compound  space group  theory  computed minimum direct energy gap [eV]
SnTiS₃Se  #156  r2SCAN+rVV10  0.433
Ba₄HfSnO₈ (barium hafnium tin oxide)  #12  HSE06@PBE  5.280